With DFT-r2SCAN, we obtain for Cu6MnS8Ta (space group P-4m2) a phonon mean free path at 50% cumulative lattice thermal conductivity at 300 K (BTE, r2SCAN) of 79.0 nm and a r2SCAN BTE 4ph share of heat-carrying phonon scattering at T = 300 K of 14.5 %. Calculations on CaAl2O4 (space group P21/c) with DFT-r2SCAN yield a phonon mean free path at 50% cumulative lattice thermal conductivity at 300 K (BTE, r2SCAN) of 14.7 nm and a r2SCAN BTE 4ph share of heat-carrying phonon scattering at T = 300 K of 12.0 %.